Calculated properties

Formula, Symmetry, System, Functional, Remark, Result
rhombohedral Tb₆ScMg₂₂, R3m, -, r2SCAN, -, volume 25.0 Å³/atom
orthorhombic BaAg₅Al₇, Imm2, (011) face, r2SCAN, -, surface energy 0.86 J/m2
cubic LiCu₂Al, Fm3̄m, -, r2SCAN, -, shear modulus 49 GPa; Young's modulus 127 GPa
tetragonal ordered Cs₀.₇₅K₀.₂₅Au, P4/mmm, -, r2SCAN+rVV10, with spin-orbit coupling, energy above competing phases 35 meV/atom